crystal & symmetry & system & theory & energy relative to the unstrained cell [meV/atom] & mean in-plane stress, positive in tension [GPa] \\
\hline
cubic Ba2BiTaO6 & Fm-3m, cubic & +0.5% equibiaxial strain in (110) & GGA-PBEsol & 0.448 & 1.060 \\